DFT results

formula; system; functional; remark; result
a-InGaZnO₄ (low density, 5.53 g/cc); "O atom (bonded to 1 Ga and 2 Zn; 2.64 Å from the defect) at an O vacancy (charge +2; the missing O was bonded to 1 In, 1 Ga and 2 Zn; nearest metals Ga at 2.4 Å, In at 2.5 Å, Zn at 2.5 Å, Zn at 2.8 Å and Ga at 3.2 Å)"; r²SCAN; "such values missed their lab check; a learned potential made the glass"; "¹⁷O NMR quadrupolar coupling parameter C_Q 5.23 MHz; η (EFG) 0.08"
amorphous In-Ga-Zn oxide (In:Ga:Zn = 1:1:2); "O atom (bonded to 1 In, 1 Ga and 1 Zn; 2.99 Å from the defect) at interstitial H (charge +1; as a hydroxyl; nearest metals Zn at 2.5 Å, Zn at 2.6 Å, Zn at 2.6 Å, Zn at 2.9 Å and Zn at 3.0 Å)"; LAK on r2SCAN geometries; "such values missed their lab check; a learned potential made the glass; includes a lasting rearrangement of the glass"; ¹⁷O NMR quadrupolar coupling parameter C_Q 4.71 MHz
gallium zinc oxide (amorphous, 5 Ga per 1 Zn); "O atom (bonded to 3 Ga; 3.31 Å from the defect) at interstitial H (charge -1; as a hydroxyl; nearest metals Ga at 2.4 Å, Ga at 2.4 Å, Zn at 2.9 Å, Ga at 2.9 Å and Ga at 3.3 Å)"; LAK on r2SCAN geometries; "such values missed their lab check; a learned potential made the glass; metals trap two of the electrons, and in HSE06 such forms are almost never as stable as charge +1"; ¹⁷O NMR quadrupolar coupling parameter C_Q 6.21 MHz
amorphous In-Ga-Zn-O (In:Ga:Zn = 2:2:1); "O atom (bonded to 2 Ga and 1 Zn; 3.81 Å from the defect) at interstitial H (charge +1; as a hydroxyl; nearest metals Ga at 2.4 Å, In at 2.5 Å, Zn at 2.8 Å, Ga at 2.9 Å and In at 3.4 Å)"; HSE06 on r2SCAN geometries; "such values missed their lab check; a learned potential made the glass"; ¹⁷O NMR quadrupolar coupling parameter C_Q 5.22 MHz
amorphous In-Ga-Zn oxide (In:Ga:Zn = 1:2:1); "O atom (bonded to 1 In, 2 Ga and 1 Zn; 2.48 Å from the defect) at an O vacancy holding one H (charge +1; as H on metal; the missing O was bonded to 1 Ga and 3 Zn; nearest metals Zn at 1.7 Å, Zn at 1.9 Å, Zn at 2.1 Å, Ga at 2.7 Å and In at 3.5 Å)"; r²SCAN; "such values missed their lab check; a learned potential made the glass; the sign means little, as η is near 1"; "¹⁷O NMR quadrupolar coupling parameter C_Q -2.38 MHz; η (EFG) 0.98"
indium zinc oxide (amorphous, 1 In per 1 Zn); O atom (bonded to 2 In and 2 Zn at 2.00 to 2.25 Å), non-defective cell, melt-quench realization 4; r²SCAN; "such values missed their lab check; a learned potential made the glass"; "¹⁷O NMR quadrupolar coupling parameter C_Q -1.11 MHz; η (EFG) 0.81"
indium gallium oxide (amorphous, 1 In per 1 Ga); "O atom (bonded to 2 In and 1 Ga; 3.18 Å from the defect) at an O vacancy (charge +2; the missing O was bonded to 3 In and 1 Ga; nearest metals Ga at 2.0 Å, In at 2.3 Å, In at 2.5 Å, In at 2.7 Å and In at 3.3 Å)"; r²SCAN; "such values missed their lab check; a learned potential made the glass"; "¹⁷O NMR quadrupolar coupling parameter C_Q 5.82 MHz; η (EFG) 0.46"
amorphous In-Ga-Zn-O (In:Ga:Zn = 4:2:3); "O atom (bonded to 3 In and 1 Zn; 2.88 Å from the defect) at an O vacancy holding one H (charge +1; as H on metal; the missing O was bonded to 2 In and 2 Ga; nearest metals Ga at 1.8 Å, Ga at 2.1 Å, In at 2.5 Å, In at 2.5 Å and Zn at 3.2 Å)"; LAK on r2SCAN geometries; "such values missed their lab check; a learned potential made the glass"; ¹⁷O NMR quadrupolar coupling parameter C_Q -1.98 MHz
indium zinc oxide (amorphous, 1 In per 3 Zn); "O atom (neighbours Zn at 1.87 Å (which has 3 O), Zn at 2.06 Å (5 O), In at 2.09 Å (5 O), Zn at 2.13 Å (5 O); 2.45 Å from the defect) at an O vacancy (charge +2; the missing O was bonded to 1 In and 3 Zn; nearest metals Zn at 2.0 Å, Zn at 2.3 Å, In at 2.6 Å, Zn at 2.7 Å and Zn at 3.3 Å)"; r²SCAN; "such values missed their lab check; a learned potential made the glass; the sign means little, as η is near 1"; "¹⁷O NMR quadrupolar coupling parameter C_Q -2.33 MHz; η (EFG) 0.96"